Calculated properties

amorphous-phase InGaZnO4, O atom (bonded to 1 In and 3 Zn; 3.70 Å from the defect) at interstitial H (charge +1; as a hydroxyl; nearest metals Ga at 2.3 Å, Zn at 2.4 Å, Zn at 2.6 Å, In at 2.8 Å and In at 2.8 Å) by r²SCAN (remark: not checked against measurements; a learned potential made the glass; includes a lasting rearrangement of the glass; without the cell's charged background, about 0.2 eV higher per unit of positive charge; with the core hole its sign may differ) → initial-state ΔBE(O 1s) vs. the O mean in the defect-free film 0.08 eV, initial-state O 1s core-level binding energy shift relative to the same atom in the defect-free structure 0.05 eV